Calculated properties

CoFe (Pm3̄m) by DFT-r2SCAN (remark: doubtful) -> Fermi-surface average of vF 5.355 10⁵ m/s
MgSi₃ (P6̄m2) by SCAN (remark: doubtful) -> Fermi-surface average of vF 12.31 10⁵ m/s